First-principles data

Formula	Space group	Case	Method	Surface energy σ [J/m^2]
cubic RuFeAl₂(110) surface	Fm-3m	4.1-Å-thick slab	PBEsol	2.26